Calculated properties

| Formula | Space group | Case | measured | Theory | Bulk modulus B$_0$ [GPa] |
|---|---|---|---|---|---|
| SrCu2As2 | I4/mmm | - | - | r2SCAN meta-GGA | 76 |
| TiMg$_3$BaN$_4$ | Cm | - | - | r2SCAN meta-GGA | 114 |
| LiRuZn2 | Fm-3m | - | - | r2SCAN meta-GGA | 121 |
| L10 IrV | P4/mmm | - | - | GGA-PBE | 276 |
| ZnFeBTe₄O₁₂ | I2₁2₁2₁, orthorhombic | - | - | r2SCAN+U | 30 |
| NiAs-type cobalt monoantimonide | - | - | - | r2SCAN meta-GGA | 146 |
| CuMoSi$_2$ | P4/nmm | - | - | r2SCAN meta-GGA | 184 |
| MnW$_8$Nb | R3m | - | - | r2SCAN meta-GGA | 271 |
| GaHfPt$_2$ | P6$_3$/mmc | - | - | r2SCAN meta-GGA | 201 |
| sodium ozonide (NaO$_3$) | Imm2 | - | - | r2SCAN+rVV10 | 32 |
| tetragonal yttrium oxide fluoride | P4/nmm | - | - | r2SCAN meta-GGA | 136 |
| HfAu$_2$Cl$_4$F$_2$ | Fmmm | - | - | r2SCAN+rVV10 | 26 |
| GaHfTe | P4/nmm | - | - | GGA-PBE | 89 |
| Al$_2$LuB$_6$ | Pmma | - | - | GGA-PBE | 183 |
| barium disulfide (BaS$_2$) | C2/c | - | - | r2SCAN+rVV10 | 40 |
| BiRhLa | F$\bar{4}$3m | - | - | r2SCAN meta-GGA | 86 |
| TcNdB$_2$O$_8$ | P$\bar{1}$ | spin-unpolarized | - | r2SCAN+rVV10 | 28 |
| Hf$_3$Cd$_2$Tl$_2$S$_9$ | C2/m | - | - | r2SCAN+rVV10 | 60 |
| Cu$_5$Gd | P6/mmm | - | - | GGA-PBE | 106 |
| cuprous bromide-IV | - | - | CuBr (F-43m): bulk modulus 38.7 GPa | r2SCAN+rVV10 | 25 |
| MoWTa$_2$C$_3$ | R3m | spin-unpolarized | - | r2SCAN meta-GGA | 315 |
| Al$_4$Hf$_2$C$_5$ | R$\bar{3}$m | - | - | r2SCAN meta-GGA | 198 |
| CuNi$_4$B$_4$ | Immm | - | - | GGA-PBE | 220 |
| TiSrN$_2$ | P4/nmm | - | - | r2SCAN meta-GGA | 131 |